| Compound | Case | Method | Remark | ¹⁷O quadrupole coupling C_Q (eQV_zz/h) [MHz] |
|---|---|---|---|---|
| a-GaZnO (Ga:Zn = 5:1) | O atom (bonded to 3 Ga at 1.84 to 2.00 Å), melt-quench model no. 5, without defects | HSE06 on r2SCAN geometries | such values missed their lab check; a learned potential made the glass | 5.70 |